Computed values

## MnP-type VS(1 0 0) surface, 11.7 Å film
DFT (PBE) results
surface formation energy: 1.00 J/m²

## orthorhombic CoNiGeSi(0 1 0) surface (space group #31), 5.3 Å film
r2SCAN meta-GGA results
work function: 4.82 eV

## Cu, (0001) film, about 13 Å thick, with Ir for the outermost Cu
DFT (PBEsol) results
calculated band gap: 0.00 eV

## SnGe (space group P-3m1), neutral Ge vacancy (next to 1 Ge and 3 Sn), 32-atom cell
SCAN results
density of states within about 0.4 eV of the Fermi energy: 0.180 states/eV per atom